DFT results

cubic barium niobium oxide (Ba₃Nb₄O₁₂) [No. 229] by Boltzmann equation in r²SCAN → coherence fraction κ_C/(κ_P + κ_C) at 300 K from r2SCAN BTE calculations 7.14 %, mean fractional phonon linewidth at T = 300 K from r²SCAN Boltzmann transport calculations 1.82 %
hexagonal ScHf₅ intermetallic [No. 189], (20-21) facet by r²SCAN → specific surface energy 2.09 J/m2
Sc4RuAl3 [Im-3m] by r²SCAN → formation energy from the elements -0.53 eV per atom
alpha-BiTaO₄ (010) surface by r²SCAN → ionization potential 5.60 eV
BaMg5Sn2 [Immm] by r²SCAN → net spin moment 0.00 Bohr magnetons per atom
monoclinic GeSiS₃ [No. 14], gap: G0W0, wavelength: 193, period: 100, width: 30, height: 150 by r²SCAN with the gap of G₀W₀@r²SCAN, with independent particles → film n at 193 nm 2.71, k_film(193 nm) 1.38
rhombohedral indium bismuth telluride (In₂BiTe) [No. 166] by r²SCAN+rVV10 → mass density 7.87 g cm⁻³, decomposition energy (negative if stable) 49 meV atom⁻¹, cohesive energy 2.76 eV per atom, Fermi-level density of states 0.36 per eV per atom
tetragonal NaDyPb₆ intermetallic [No. 123] by r²SCAN → mass density 10.28 g cm⁻³, decomposition energy (negative if stable) -9 meV atom⁻¹, Fermi-level density of states 0.23 per eV per atom